Computed values

Al2InAs3 (space group P3m1, #156) by HSE06@PBE => calculated lowest direct band-gap energy E_dir 1.343 eV
AlGa3P2As2 (space group P1, #1), Cd dopant on an Al site, 1 in 4 by r2SCAN meta-GGA => calculated largest gap near E_F 1.495 eV, calculated energy of the lowest unoccupied state relative to the highest occupied state 0.000 eV